Within PBEsol ΔSCF on r2SCAN+rVV10 geometries, a surface Co atom (bonded to 9 Co, and to Cl and Al of the adsorbate; level with the adsorbate-free surface's top heavy atom) beside intact adsorbed AlMe2Cl on bare Co(0001) (coverage 1.19 per nm²) (remark: its lab check passed, but had no case like this; partly dissociated, with a bond stretched by over 18%; its calibration, in a metal, may not carry over; at best metastable, as a reacted form is lower; about the mean of a spin-split line) is found to have a Co 2p3/2 binding energy (referenced to the Fermi level, calibrated to one measured line) of 778.18 eV.